Compound & System & Method & Remark & Result \\
\hline
gas-phase reaction RuI3 → RuI2 + I & - & a collision-limit estimate on r2SCAN-D4//PBE0-D3(BJ) & not checked against measurements; spin-orbit coupling is treated only roughly & log10 of an upper bound on the high-pressure rate constant in s⁻¹ at 200 °C -6.0; log10 of an upper bound on the high-pressure rate constant in s⁻¹ at 300 °C -2.3; log10 of an upper bound on the high-pressure rate constant in s⁻¹ at 400 °C 0.4 \\
the gas-phase reaction WCl3(OiPr)3 → WCl3(OiPr)2 + OiPr & - & a collision-limit estimate on ωB97M(2)//PBE0-D3(BJ) & not checked against measurements & log10 of an upper bound on the high-pressure rate constant in s⁻¹ at 200 °C -14.2; log10 of an upper bound on the high-pressure rate constant in s⁻¹ at 300 °C -8.1; log10 of an upper bound on the high-pressure rate constant in s⁻¹ at 400 °C -3.8 \\
gas-phase reaction SnMe3(CF3) → SnMe3 + CF3 & - & a collision-limit estimate on ωB97M-V//PBE0-D3(BJ) & not checked against measurements & log10 of an upper bound on the high-pressure rate constant in s⁻¹ at 200 °C -14.2; log10 of an upper bound on the high-pressure rate constant in s⁻¹ at 300 °C -8.4; log10 of an upper bound on the high-pressure rate constant in s⁻¹ at 400 °C -4.3 \\
gas-phase reaction [In(OH)3]2 → 2 In(OH)3 & - & a collision-limit estimate on ωB97M(2)//PBE0-D3(BJ) & not checked against measurements & log10 of an upper bound on the high-pressure rate constant in s⁻¹ at 200 °C -4.8; log10 of an upper bound on the high-pressure rate constant in s⁻¹ at 300 °C -0.9; log10 of an upper bound on the high-pressure rate constant in s⁻¹ at 400 °C 1.9 \\
gas-phase reaction LaCp3(CO) → LaCp3 + CO & - & a collision-limit estimate on ωB97M-V//PBE0-D3(BJ) & not checked against measurements; at the collision or kT/h limit & log10 of an upper bound on the high-pressure rate constant in s⁻¹ at 200 °C 13.0; log10 of an upper bound on the high-pressure rate constant in s⁻¹ at 300 °C 13.1 \\
gas-phase reaction Hf(NH2)(NMe2)3 → Hf(NH2)(NMe2)2 + NMe2 & - & a collision-limit estimate on ωB97M(2)//PBE0-D3(BJ) & not checked against measurements & log10 of an upper bound on the high-pressure rate constant in s⁻¹ at 200 °C -24.1; log10 of an upper bound on the high-pressure rate constant in s⁻¹ at 300 °C -16.5; log10 of an upper bound on the high-pressure rate constant in s⁻¹ at 400 °C -11.2 \\
the gas-phase reaction [Al(SiH3)3]2 → 2 Al(SiH3)3 & - & a collision-limit estimate on r2SCAN-D4//PBE0-D3(BJ) & not checked against measurements & log10 of an upper bound on the high-pressure rate constant in s⁻¹ at 200 °C 7.2; log10 of an upper bound on the high-pressure rate constant in s⁻¹ at 300 °C 9.7; log10 of an upper bound on the high-pressure rate constant in s⁻¹ at 400 °C 11.4 \\
gas-phase reaction [Li(OMe)]2 → 2 Li(OMe) & - & a collision-limit estimate on PBE0-D3(BJ) & not checked against measurements & log10 of an upper bound on the high-pressure rate constant in s⁻¹ at 200 °C -9.7; log10 of an upper bound on the high-pressure rate constant in s⁻¹ at 300 °C -5.1; log10 of an upper bound on the high-pressure rate constant in s⁻¹ at 400 °C -1.8 \\
gas-phase reaction AlMe2(OtBu) → AlMe(OtBu) + Me & - & a collision-limit estimate on PBE0-D3(BJ) & not checked against measurements & log10 of an upper bound on the high-pressure rate constant in s⁻¹ at 200 °C -18.4; log10 of an upper bound on the high-pressure rate constant in s⁻¹ at 300 °C -12.0; log10 of an upper bound on the high-pressure rate constant in s⁻¹ at 400 °C -7.5 \\
gas-phase reaction [Al(nPr)3]2 → 2 Al(nPr)3 & - & a collision-limit estimate on ωB97M(2)//PBE0-D3(BJ) & not checked against measurements; at the collision or kT/h limit & log10 of an upper bound on the high-pressure rate constant in s⁻¹ at 400 °C 13.1 \\
the gas-phase reaction [Cd(NH2)2]2 → 2 Cd(NH2)2 & - & a collision-limit estimate on ωB97M-V//PBE0-D3(BJ) & not checked against measurements & log10 of an upper bound on the high-pressure rate constant in s⁻¹ at 200 °C 4.6; log10 of an upper bound on the high-pressure rate constant in s⁻¹ at 300 °C 7.1; log10 of an upper bound on the high-pressure rate constant in s⁻¹ at 400 °C 8.9 \\
the gas-phase reaction NHF2 → NF2 + H & - & a collision-limit estimate on r2SCAN-D4//PBE0-D3(BJ) & not checked against measurements & log10 of an upper bound on the high-pressure rate constant in s⁻¹ at 200 °C -14.8; log10 of an upper bound on the high-pressure rate constant in s⁻¹ at 300 °C -9.3; log10 of an upper bound on the high-pressure rate constant in s⁻¹ at 400 °C -5.5 \\
gas-phase reaction ZnCl(dmae) → ZnCl + dmae & dmae: 2-dimethylaminoethoxo & a collision-limit estimate on PBE0-D3(BJ) & not checked against measurements & log10 of an upper bound on the high-pressure rate constant in s⁻¹ at 200 °C -22.9; log10 of an upper bound on the high-pressure rate constant in s⁻¹ at 300 °C -15.5; log10 of an upper bound on the high-pressure rate constant in s⁻¹ at 400 °C -10.4 \\
gas-phase reaction Zr(CF3)(NMe2)3 → Zr(NMe2)3 + CF3 & - & a collision-limit estimate on ωB97M(2)//PBE0-D3(BJ) & not checked against measurements & log10 of an upper bound on the high-pressure rate constant in s⁻¹ at 200 °C -18.5; log10 of an upper bound on the high-pressure rate constant in s⁻¹ at 300 °C -11.9; log10 of an upper bound on the high-pressure rate constant in s⁻¹ at 400 °C -7.3 \\
gas-phase reaction AlBr3(PH3) → AlBr3 + PH3 & - & a collision-limit estimate on CCSD(T)//PBE0-D3(BJ) & not checked against measurements & log10 of an upper bound on the high-pressure rate constant in s⁻¹ at 200 °C 9.2; log10 of an upper bound on the high-pressure rate constant in s⁻¹ at 300 °C 10.6; log10 of an upper bound on the high-pressure rate constant in s⁻¹ at 400 °C 11.6 \\
gas-phase reaction BF2(OH) → BF(OH) + F & - & a collision-limit estimate on PBE0-D3(BJ) & not checked against measurements & log10 of an upper bound on the high-pressure rate constant in s⁻¹ at 200 °C -58.2; log10 of an upper bound on the high-pressure rate constant in s⁻¹ at 300 °C -45.0; log10 of an upper bound on the high-pressure rate constant in s⁻¹ at 400 °C -35.8 \\
gas-phase reaction InMe2(StBu) → InMe2 + StBu & - & a collision-limit estimate on ωB97M(2)//PBE0-D3(BJ) & not checked against measurements & log10 of an upper bound on the high-pressure rate constant in s⁻¹ at 200 °C -15.6; log10 of an upper bound on the high-pressure rate constant in s⁻¹ at 300 °C -9.5; log10 of an upper bound on the high-pressure rate constant in s⁻¹ at 400 °C -5.2 \\
gas-phase reaction SnH → Sn + H & - & a collision-limit estimate on ωB97M-V//PBE0-D3(BJ) & not checked against measurements; spin-orbit coupling is treated only roughly & log10 of an upper bound on the high-pressure rate constant in s⁻¹ at 200 °C -11.9; log10 of an upper bound on the high-pressure rate constant in s⁻¹ at 300 °C -7.3; log10 of an upper bound on the high-pressure rate constant in s⁻¹ at 400 °C -4.0 \\
gas-phase reaction SiMe2(NH2)2 → SiMe(NH2)2 + Me & - & a collision-limit estimate on CCSD(T)//PBE0-D3(BJ) & not checked against measurements & log10 of an upper bound on the high-pressure rate constant in s⁻¹ at 200 °C -23.6; log10 of an upper bound on the high-pressure rate constant in s⁻¹ at 300 °C -16.2; log10 of an upper bound on the high-pressure rate constant in s⁻¹ at 400 °C -11.0 \\
gas-phase reaction GeH3(NEtMe) → GeH3 + NEtMe & - & a collision-limit estimate on ωB97M(2)//PBE0-D3(BJ) & not checked against measurements & log10 of an upper bound on the high-pressure rate constant in s⁻¹ at 200 °C -14.4; log10 of an upper bound on the high-pressure rate constant in s⁻¹ at 300 °C -8.6; log10 of an upper bound on the high-pressure rate constant in s⁻¹ at 400 °C -4.6 \\
gas-phase reaction Sr(OiPr)2 → Sr(OiPr) + OiPr & - & a collision-limit estimate on PBE0-D3(BJ) & not checked against measurements & log10 of an upper bound on the high-pressure rate constant in s⁻¹ at 200 °C -21.8; log10 of an upper bound on the high-pressure rate constant in s⁻¹ at 300 °C -14.7; log10 of an upper bound on the high-pressure rate constant in s⁻¹ at 400 °C -9.8 \\
gas-phase reaction AsMe2(SH) → AsMe2 + SH & - & a collision-limit estimate on ωB97M-V//PBE0-D3(BJ) & not checked against measurements & log10 of an upper bound on the high-pressure rate constant in s⁻¹ at 200 °C -12.1; log10 of an upper bound on the high-pressure rate constant in s⁻¹ at 300 °C -6.9; log10 of an upper bound on the high-pressure rate constant in s⁻¹ at 400 °C -3.3 \\
gas-phase reaction CI → C + I & - & a collision-limit estimate on ωB97M-V//PBE0-D3(BJ) & not checked against measurements & log10 of an upper bound on the high-pressure rate constant in s⁻¹ at 200 °C -12.5; log10 of an upper bound on the high-pressure rate constant in s⁻¹ at 300 °C -7.7; log10 of an upper bound on the high-pressure rate constant in s⁻¹ at 400 °C -4.3 \\
the gas-phase reaction In(OiPr) → In + OiPr & - & a collision-limit estimate on ωB97M-V//PBE0-D3(BJ) & not checked against measurements; spin-orbit coupling is treated only roughly & log10 of an upper bound on the high-pressure rate constant in s⁻¹ at 200 °C -21.0; log10 of an upper bound on the high-pressure rate constant in s⁻¹ at 300 °C -14.5; log10 of an upper bound on the high-pressure rate constant in s⁻¹ at 400 °C -10.0 \\